Calculated properties

| Crystal | Symmetry | Theory | Remark | Highest-frequency Γ mode without LO–TO splitting [1/cm] |
|---|---|---|---|---|
| Al<sub>2</sub>NP | R3m, No. 160 | PBEsol | without LO-TO splitting | 641 |
| Sn<sub>4</sub>Pt<sub>2</sub>Mn | R-3m, No. 166 | PBEsol | without LO-TO splitting | 247 |
| Ag<sub>2</sub>Te<sub>2</sub>S | C2/m, No. 12 | PET-OMAD-S (machine-learned potential) | without LO-TO splitting | 286 |
| VTiHf<sub>2</sub>N<sub>4</sub> | R-3m, No. 166 | r2SCAN | without LO-TO splitting | 579 |
| Ag<sub>2</sub>RhMg<sub>3</sub> | P-3m1, No. 164 | PBEsol | without LO-TO splitting | 285 |
| AgNa<sub>2</sub>Cl<sub>3</sub> | Immm, No. 71 | PBEsol | without LO-TO splitting | 196 |
| CaSrNCl | R3m, No. 160 | PBEsol | without LO-TO splitting | 411 |
| Ga<sub>2</sub>MnO<sub>4</sub> | C2/m, No. 12 | PBEsol | not the ground state; without LO-TO splitting | 614 |
| Sn2GeSi2 | C2/m | r2SCAN | without LO-TO splitting | 465 |
| PdPtTe<sub>3</sub>Se | P3m1, No. 156 | rVV10 | without LO-TO splitting | 178 |
| Hf6ZrTi2 | P6/mmm | MACE-MPA-0 (machine-learned potential) | without LO-TO splitting | 182 |
| AuMoV<sub>2</sub> | P4/mmm, No. 123 | PET-OMat-S (machine-learned potential) | without LO-TO splitting | 282 |